Computed values

*MoO$_{2}$I$_{2}$ → *MoOI$_{2}$ + *O over Mo(111); rev-vdW-DF2 (remark: this method missed its lab check; a bond is so stretched that an adsorbate may be little more than its pieces; it probably has a faster way to split); forward activation barrier from the adsorbed reactant: 0.62 eV
Ru(10$\bar{1}$5): cyclo[CH(O)CHCHCHCH]* → cyclo[CCH(O)CHCHCH]* + H*; r2SCAN+rVV10//rev-vdW-DF2 (remark: the same calculation in rev-vdW-DF2 missed its lab check); forward activation barrier from the adsorbed reactant: 0.46 eV